Simulation summary

We ran PBE+D3(BJ) on WMo₂NbTe₈ (Pm) and found that its mean density of states in a window of roughly ±0.4 eV centred on EF is 0.339 states/eV per atom.